| formula | symmetry | case | theory | remark | result |
|---|---|---|---|---|---|
| TaMo2 | P4/nmm | - | DFT (r2SCAN) | - | ab-plane electron-phonon resistivity at 300 K 4.597 μΩ·cm; c-axis electron-phonon resistivity at 300 K 7.034 μΩ·cm; electron-phonon interaction constant lambda 0.208; 300 K electron mean free path 21.02 nm |
| Sr₃BAsO₃ | P6₃/mmc | - | r2SCAN50 | - | computed Eg (direct) 5.114 eV |
| Bi₅SbWO₁₂ | P1 | - | DFT-PBEsol | without LO-TO splitting | top zone-centre optical mode 802 cm-1 |
| In2Al2PSb3 | P3m1 | - | PET-OMAD-S (machine-learned potential) | - | elastic constant C44 20.16 GPa; polycrystalline Poisson's ratio ν (Hill average) 0.309; Vickers hardness predicted by an empirical model 3.315 GPa; vL (polycrystal) 4.058 km/s; vt (polycrystal) 2.134 km/s; Debye temperature derived from elastic moduli 230.5 K |
| InAl₂BAs₄ | Amm2 | at the lattice parameters of InAl₂BP₄ | DFT (r2SCAN) | - | computed Eg (direct) 0.347 eV |
| BaPt₄Al | F-43m | - | DFT (r2SCAN) | without LO-TO splitting | top zone-centre optical mode 207 cm-1 |
| GePb2Si2C4Sn | P1 | -0.5% uniaxial strain along [001] | hybrid DFT (HSE06) | - | computed bandgap 1.23 eV |
| Ta₃NbAs₂P₂ | Cm | - | hybrid DFT (HSE06) | - | computed bandgap 0.00 eV |
| Sr₄Cd₄SiGe₃ | I4mm | at the lattice parameters of Ca₄Cd₄SiGe₃ | DFT (r2SCAN) | - | density of states within about 0.4 eV of the Fermi energy 0.198 states/eV per atom |
| In2Al2N3As | Pm | - | PET-MAD-S 1.6 (machine-learned potential) | without LO-TO splitting | top zone-centre optical mode 643 cm-1 |
| BiSb₃STe₅ | Pm | +2.4% axial strain in the [001] direction | r2SCAN+rVV10 | - | ΔE vs. the undeformed cell 1.407 meV/atom; uniaxial stress (tension positive) 0.559 GPa |
| MgYRhCu | F-43m | - | DFT (r2SCAN) | - | atomic volume 17.9 Å^3/atom |
| CsMg4P3 | P4/mmm | - | DFT-PBEsol | - | total (electronic + ionic) dielectric constant 13.5 |
| InAl₆N₇ | R3m | - | DFT-PBEsol | - | CBM effective mass 0.37 m0 |
| Al₇P₂As₃Sb₂ | R3m | - | hybrid DFT (HSE06) | - | computed Eg (direct) 1.364 eV; hole effective mass (harmonic mean over directions) 0.289 m0 |
| ordered GeSe₀.₇₅Te₀.₂₅ | Cmmm | - | DFT-PBEsol | - | G_Hill 46.34 GPa; modulus of elasticity (Hill average) 111.7 GPa; polycrystalline Poisson's ratio ν (Hill average) 0.205; vL (polycrystal) 4.552 km/s; vt (polycrystal) 2.772 km/s; Debye temperature derived from elastic moduli 322.7 K |